First-principles data

r2SCAN run on CaAl2GeO6 in C2/c finished: hole mass 7° off the a-axis = 2.3 m_0, effective mass of holes at 7° to the ab-plane normal = 5.4 m_0